DFT results

We ran hybrid DFT (HSE06) on near-interfacial V_O in an amorphous HfO2/InGa3Zn2O8 bilayer, both layers amorphous (z = 5.0 Å into a-InGa3Zn2O8 (z = 0 at interface 1), bonding neighbors: 2 Ga, 1 Zn) (remark: one site in one model; a metastable level; the glass itself may hold the carrier; this method missed its lab check) and found that its vertical level above valence band of amorphous InGa3Zn2O8 (charge +1 to 0) is 3.46 eV, its relaxation energy after the vertical transition (charge +1 to 0) is 0.94 eV, its vertical level above valence band of amorphous InGa3Zn2O8 (charge 0 to +1) is 1.10 eV, its relaxation energy after the vertical transition (charge 0 to +1) is 1.42 eV and its mass-weighted displacement ΔQ between the charge states (+1/0) is 6.7 amu^½ Å.
When near-interfacial V_O in an amorphous Al2O3/InGa3Zn2O8 bilayer, both layers amorphous (z = 1.9 Å into a-Al2O3 (z = 0 at interface 1), bonding neighbors: 2 Al, 1 Ga) is calculated with hybrid DFT (HSE06) (remark: one site in one model; one charge is only metastable; this method missed its lab check; includes rebonding), the vertical level above valence band of amorphous InGa3Zn2O8 (charge 0 to +1) is 1.01 eV, the relaxation energy after the vertical transition (charge 0 to +1) is 1.99 eV and the mass-weighted displacement ΔQ between the charge states (+1/0) is 7.9 amu^½ Å.